First-principles data

Formula; Case; Method; Remark; Result
OH-terminated anatase TiO2(001) (4.7 terminal OH nm⁻²); "surface Ti atom (bonded to 5 O, and to N of the adsorbate; 1.5 Å below the adsorbate-free surface's top heavy atom) beside intact adsorbed NEt3, coverage 0.78 per nm²"; PBEsol ΔSCF on r²SCAN+rVV10 geometries; "the real surface's full reconstruction is left out; its calibration, in a metal, may not carry over; at best metastable, as a reacted form is lower; less sure for a transition metal in a compound"; Ti 2p3/2 binding energy (referenced to the vacuum level of the adsorbate-free surface, calibrated to one measured line) 462.91 eV
clean (100) surface of TiN; "surface Ti atom (bonded to 5 N, and to F of the adsorbate; 0.1 Å below the adsorbate-free surface's top heavy atom) beside intact adsorbed CH3F, coverage 0.86 per nm²"; RPBE ΔSCF on r²SCAN+rVV10 geometries; "its lab check passed, but had no case like this; its calibration, in a metal, may not carry over"; Ti 2p3/2 binding energy (referenced to the Fermi level, calibrated to one measured line) 454.86 eV